vdW-DF run on Ir2PtCoGe2Si6 (Pm) (remark: doubtful: it includes the strain energy of another functional's geometry) finished: energy relative to the composition-weighted average of CoIrGeSi3 and PtIrGeSi3 in their R3m forms = 11.55 meV/atom